Computed values

DD-r2SCAN predicts that substitutional S on the Si site in zinc-blende SiGe (an ordered alloy, net spin 1 μB at charge +1 and 0 μB at charge 0) (remark: from an extrapolated curve; such barriers missed their lab check, and real ones can be far lower) has a classical barrier to electron trapping by the defect in charge state +1, from configuration-coordinate curves of 1.42 eV.